DFT results

Al(001) on TiSi2(111) (C54 structure); r²SCAN+rVV10; work of separation 2.06 J/m²; work of adhesion (at most twice the metal's surface energy) 2.06 J/m²; contact angle 44 degrees; spacing 1.07 Å
crystalline HfPb/a-ZrO2 gate stack; r2SCAN (remark: a learned potential made the glass; this method failed its lab check); effective work function 3.500 eV
P63/mmc K3P (0001)/P63/mmc SrIn2P2 (0001) interface; r²SCAN+rVV10; work of separation 0.68 J/m²; shortest distance across 3.27 Å; interface dipole -2.83 eV
film of V4As3 on Si (111); r²SCAN with HSE06 band edges (remark: this method failed its lab check); electron barrier 0.64 eV; hole barrier 0.48 eV